Simulation summary

formula & space group & method & result \\
\hline
Eu$_5$Pt$_2$Ga$_3$ intermetallic & Cmcm & PBE+U & heat of formation -0.61 eV per atom \\
W2MoN3 & P3m1 & PET-MAD-S 1.6 (machine-learned potential) & VRH shear modulus G 65.58 GPa; modulus of elasticity (Hill average) 181.0 GPa; C$_{11}$ 322.3 GPa; C$_{12}$ 132.4 GPa; C$_{13}$ 254.8 GPa; C$_{33}$ 579.7 GPa \\